Simulation summary

[rev-vdW-DF2 + harmonic transition-state theory] B diffusing outward at the Mo(110) surface, 1.8 B atoms/nm², from its most stable site 2.15 to 4.3 Å deep to that up to 2.15 Å deep (remark: not checked against measurements): base-10 logarithm of the rate constant in s⁻¹ at 200 °C = 4.1, base-10 logarithm of the rate constant in s⁻¹ at 300 °C = 5.7, base-10 logarithm of the rate constant in s⁻¹ at 400 °C = 6.9
[transition-state theory on rev-vdW-DF2//r2SCAN+rVV10] amorphous SiO2 with 4.1 OH/nm², reaction O-H* + MoCl5 → O-MoCl4* + HCl at a full inhibitor layer of 1,3-diisopropylimidazol-2-ylidene (bound by IiPr + H* → C9H17N2*; 0.7 per nm²), 1.45 nm² cell, gas at 10 Pa (remark: not checked against measurements; an unconfirmed saddle; one patch of a glass that a learned potential made; the slab has a lower form; with estimated vibrations): log10(net TOF / s⁻¹) at 250 °C, without competing reactions = -3.8, log10(net TOF / s⁻¹) at 400 °C, without competing reactions = -0.4, log10(net TOF / s⁻¹) at 550 °C, without competing reactions = -0.5
[r2SCAN] beta-Si3N4 (space group P63/m), Pt interstitial, in its lowest form at each charge (remark: not checked against measurements): relaxation volume for q = +1, EF at the VBM = 3.8 Å3, relaxation volume in charge state +1 with the Fermi level at the conduction band minimum = 6.1 Å3
[LDA] Al-substituted polar orthorhombic Hf0.5Zr0.5O2 with Al on 6.25% of cation sites and 1.56% of the O sites vacant to compensate it, clamped to the polar phase's (001) plane at -1% biaxial strain, in its own lowest orientation, one quasi-random Hf15Zr15Al2O63 cell (remark: not checked against measurements): energy referenced to the polar Pca21 film = 0.0 meV per formula unit
[r2SCAN+rVV10] Wulff shape of antipolar orthorhombic (Pbca) HfO2, long axis a, bare, built from the faces (001), (010), (011), (100), (201), (210), (211) (remark: not checked against measurements): area share of the (211) faces = 91 %, area share of the (100) faces = 2 %, area share of the (001) faces = 3 %, area share of the (010) faces = 3 %, area share of the (011) faces = 0.0 %, area share of the (201) faces = 0.0 %
[r2SCAN] Al3Sc (space group Pm-3m), free-standing 0.95 nm diameter [110] nanowire, 24 atoms per repeat, as Al18Sc6: average relaxation-induced bond strain with respect to the ideal as-cut geometry = -1.0 %, maximum internuclear distance across the wire = 8.4 angstrom
[HSE06 on r2SCAN geometries] InGaZnO4 in the amorphous phase, O atom (bonded to 2 In, 1 Ga and 1 Zn; 3.86 Å from the defect) at an O vacancy holding two H (charge +2; as one H on metal and a hydroxyl; the missing O was bonded to 2 In, 1 Ga and 1 Zn; nearest metals In at 2.0 Å, Zn at 2.1 Å, Ga at 2.3 Å, In at 2.8 Å and Zn at 3.2 Å) (remark: such values missed their lab check; a learned potential made the glass): electric quadrupole coupling constant C_Q of the O-17 nucleus = -2.51 MHz
[CCSD(T)//ωB97X-D3(BJ)] gas-phase dissociative ionization e⁻ + AlMe(OAc) → Al(OAc)⁺ + CH3 + 2 e⁻ (remark: not checked against measurements): 0 K thermochemical threshold energy = 9.79 eV
[B2GP-PLYP-D3(BJ)//ωB97X-D3(BJ)] the gas-phase dissociative electron attachment e⁻ + AsH(SiH3) → As(SiH3)⁻ + H (remark: not checked against measurements): 0 K thermochemical threshold energy = 1.34 eV
[CCSD(T)//ωB97X-D3(BJ)] WCl2 + Br⁻ channel of DEA to gaseous WCl2Br (remark: not checked against measurements; a ground state's spin is unsure): 0 K thermochemical threshold energy = 0.49 eV
[ωB97X-D3(BJ)] gaseous SrBr⁻, singlet, anion of: strontium monobromide: Hirshfeld charge of the strontium atom = -0.46 e, Hirshfeld charge of the bromine atom = -0.55 e
[r2SCAN+rVV10] H-passivated GaN(0001) (2×2) surface with N adatoms, reaction In(CH3)3(g) + H* → In(CH3)2* + CH4(g) (exchange with a surface group; the molecule's C atom bonds to the surface group's H atom, and the rest of the molecule stays on the surface) at a surface N adatom, 1.05 nm² cell: ZPE contribution to the surface reaction barrier Ea, referenced to the adsorbed reactant = -0.10 eV, zero-point correction to ETS, with the separated reactants as the zero of energy = -0.09 eV, change in zero-point energy on adsorption, before reaction = 0.01 eV, zero-point energy correction to the reaction energy from the separated reactants to the separated products = 0.00 eV
[RPBE] single oxygen vacancy near the interface between (100)-oriented orthorhombic Hf0.5Zr0.5O2 and the amorphous SiO2 beneath it, 1.8 Å into the orthorhombic Hf0.5Zr0.5O2 from interface 1, total charge 0, reaction: the O vacancy + H2 → 2 H on its cations (remark: one path at one site in one model; not checked against measurements): forward activation energy = 0.56 eV, reverse activation energy = 1.40 eV, energy of the final state relative to the initial state = -0.83 eV
[scalar-relativistic CCSD(T)] isolated neutral Al–Bi atom pair, lowest electronic state found, relative to the separate atoms (remark: not checked against measurements): interaction energy at a separation of 0.5 Å = 1619.6 eV, interaction energy at a separation of 0.6 Å = 920.0 eV, interaction energy at a separation of 0.7 Å = 560.3 eV, interaction energy at a separation of 0.8 Å = 348.9 eV, interaction energy at a separation of 0.9 Å = 217.9 eV
[r2SCAN+rVV10] wurtzite AlN co-doped with Zn (16.7% of cation sites) and Ti (16.7% of cation sites), (0001) film at +2% biaxial strain, one quasi-random Al32Zn8Ti8N48 cell (remark: not checked against measurements): a-axis length = 3.227 angstrom, lattice parameter c = 4.940 angstrom
[r2SCAN] amorphous In-Ga-Zn oxide (In:Ga:Zn = 2:1:3), In atom (neighbours O at 2.04, 2.05, 2.20, 2.24 and 2.34 Å; nearest metal In at 3.21 Å; 2.52 Å from the defect) at an O vacancy (charge +2; the missing O was bonded to 2 In and 2 Zn; nearest metals Zn at 2.5 Å, Zn at 2.5 Å, In at 2.5 Å, In at 3.0 Å and Zn at 3.1 Å) (remark: such values missed their lab check, which had only other elements; a learned potential made the glass): ¹¹⁵In quadrupole coupling C_Q (eQV_zz/h) = -394 MHz, asymmetry ηQ of the quadrupole coupling tensor = 0.43
[transition-state theory on rev-vdW-DF2//r2SCAN+rVV10] hydroxylated monoclinic ZrO2(-111), with 4.5 bridging OH per nm², reaction O-H* + MoCl5 → O-MoCl4* + HCl at a full inhibitor layer of aniline (bound by aniline + OH* → C6H6N* + H2O; 2.3 per nm²), 1.33 nm² cell, gas at 10 Pa (remark: not checked against measurements; from a constrained structure, not a true saddle; the separated products may be too high; with estimated vibrations): log10(net TOF / s⁻¹) at 250 °C, without competing reactions = 0.4, log10(net TOF / s⁻¹) at 400 °C, without competing reactions = 0.8, log10(net TOF / s⁻¹) at 550 °C, without competing reactions = 0.6
[rev-vdW-DF2] substitutional Al atom in the top layer of Ir(100) (remark: this method missed its lab check on pure metals; the real surface reconstructs, unlike this one): energy to replace one iridium atom with aluminum using the elemental solids as reservoirs = -1.79 eV, segregation energy E_seg with respect to the same type of site at a depth of 3.8 Å (negative if this site is favoured) = -0.53 eV
[r2SCAN ΔSCF on r2SCAN+rVV10 geometries] Ru(0001) with one hcp-bound O atom per four top-layer Ru atoms (2×2 periodicity), C atom (bonded to O and S, and to 3 Ru of the surface) of intact adsorbed COS, coverage 0.99 per nm² (remark: its lab check passed, but had no case like this; partly dissociated, with a bond stretched by over 18%; at best metastable, as a reacted form is lower): C 1s core-level binding energy relative to EF (calibrated against one experimental peak) = 285.53 eV
[B3LYP-D4/C-PCM] aqueous cleavage of the In-O bond of [In(OH)3-OSi(OH)3]⁻ (a cluster model of a silicate of In) by F⁻, 3 further explicit waters, etchant at 1 mol/L, a path on which the metal first binds the new group (remark: this method missed its lab check; continuum solvation is poor at so high a charge; the metal has fewer neighbors than in many solids, so may react far more easily than its film; the metal may hold too few waters; ωB97M-V's barriers on metals are below measured ones; forms with a further bridge, which can be much lower, were left out): ΔG at 25 °C from the lower to the upper of the two points defining the ωB97M-V barrier = 33.7 kJ/mol
[LC-ωPBE-D3(BJ)/SMD//B3LYP-D4] Si–Ge bond oxidation in SiH2(GeH3)-GeH3 (SiGe cluster model) by aqueous H2O2, 3 further explicit waters, etchant at 1 mol/L, multistep oxidation (remark: this method missed its lab check; ωB97M-V's barriers for Ge and SiGe are far above those from measured etch rates): largest free energy barrier at 25 °C measured from the reactants or any preceding minimum = 145.4 kJ/mol, lg(k/s⁻¹) per bond from Eyring theory at 25 °C and c(etchant) = 1 mol/L = -12.7
[HISS] V_O near the SiO2/Si(111) interface, 1.0 Å into the amorphous SiO2 from interface 2, at a site bonded to 2 Si, Fermi level at the VBM of Si, against O2 molecules (remark: one site in one model; not checked against measurements): defect formation energy in charge state +1 = 7.14 eV, defect formation energy in charge state 0 = 5.21 eV
[r2SCAN] RhAl (space group Pm-3m), N interstitial (remark: not checked against measurements): ΔEf relative to the most stable N site (Rh-rich limit set by E_f = 0 for a native defect) = 0.65 eV, ΔEf relative to the most stable N site (Al-rich limit set by E_f = 0 for a native defect) = 2.29 eV, relative formation energy of N (most stable site = 0) at chemical potentials midway between the two limits = 1.47 eV
[PBE0-D3(BJ)//ωB97X-D3(BJ)] SiH(CH3)3 + Si2H6 → SiH2(CH3)2 + CH3SiH2SiH3 (gas-phase ligand exchange) (remark: not checked against measurements): H(TS) − H(separated reactants) at 298 K on the singlet (S = 0) surface = 272.2 kJ/mol